Simulation summary

r²SCAN run on ZrTaC2 [R-3m] finished: heat of formation = -0.90 eV atom⁻¹
r²SCAN run on TiGeO4 [No. 31] finished: heat of formation = -2.56 eV atom⁻¹
HSE06+D3 run on NH4GaHBr3 [No. 198] finished: heat of formation = -0.61 eV atom⁻¹
r2SCAN+rVV10 run on AuCu3-type ThSn3 finished: heat of formation = -0.47 eV atom⁻¹
r2SCAN+D4 run on Al2(CN2)Br4 [C2/m] finished: heat of formation = -0.94 eV atom⁻¹
r²SCAN run on Mg2SnS4 [Pnma] finished: heat of formation = -1.16 eV atom⁻¹
r²SCAN run on CaTb2S4 [I-42d], no spin finished: heat of formation = -2.40 eV atom⁻¹
PBE run on BeAlB4 [No. 65] finished: heat of formation = 0.09 eV atom⁻¹
r²SCAN run on NiThS2 [No. 156] finished: heat of formation = -1.52 eV atom⁻¹
r²SCAN run on Na2PbF6 (sodium hexafluoroplumbate(IV)) [No. 162] finished: heat of formation = -2.57 eV atom⁻¹
r²SCAN run on Na2PtSe2 [No. 36] finished: heat of formation = -0.97 eV atom⁻¹
r²SCAN run on anatase iridium(IV) oxide [No. 141] finished: heat of formation = -0.63 eV atom⁻¹; vs expt.: IrO2 (P42/mnm): formation enthalpy -57.4 kcal/mol (298 K)
r²SCAN run on Mo3Te2O15 [No. 9] finished: heat of formation = -1.59 eV atom⁻¹
r²SCAN run on Pt5CdSb [No. 123] finished: heat of formation = -0.31 eV atom⁻¹
HSE06+D3 run on SbF3 (Swarts reagent) [No. 15] finished: heat of formation = -2.32 eV atom⁻¹; vs expt.: SbF3 (Ama2): formation enthalpy -909 kJ/mol (298 K)
r2SCAN+rVV10 run on GeP2 (germanium diphosphide) [No. 121] finished: heat of formation = 0.01 eV atom⁻¹